DFT results

Task: estimate the HSE result for the (10-10) PdNiF6 surface [R-3, no. 148] (thickness t = 7.1 Å).
Answer: computed band gap 0.66 eV